DFT results

* baddeleyite-type HfO2, pair made of a zirconium substitutional on hafnium and a native oxygen interstitial, charge 0, on the O site with 3 Hf at 2.04 to 2.14 Å: r2SCAN Bader charge of O (one atom 2.9 Å from the defect's centre) -1.34 e, Bader charge of O (one atom 3.0 Å from the defect's centre) -1.35 e, Bader charge of Hf (one atom 3.1 Å from the defect's centre) 2.65 e, Bader charge of O (one atom 3.1 Å from the defect's centre, the lower in value of 2 sorts there) -1.35 e, Bader charge of O (one atom 3.1 Å from the defect's centre, the higher in value of 2 sorts there) -1.29 e, Bader charge of O (one atom 3.2 Å from the defect's centre) -1.35 e